Calculated properties

amorphous InGaZnO4 generated with a cooling rate of 270 K/ps, Ga atom (bonded to 4 O; 3.91 Å from the defect) at an O vacancy holding two H (charge +2; as one H on metal and a hydroxyl; the missing O was bonded to 2 Ga and 1 Zn; nearest metals Ga at 1.8 Å, Zn at 1.9 Å, Ga at 2.4 Å, In at 2.8 Å and Zn at 3.6 Å)
functional: LAK on r2SCAN geometries
remark: such values missed their lab check; a learned potential made the glass; includes a lasting rearrangement of the glass; the sign means little, as η is near 1
quadrupole coupling C_Q of ⁷¹Ga: -6.4 MHz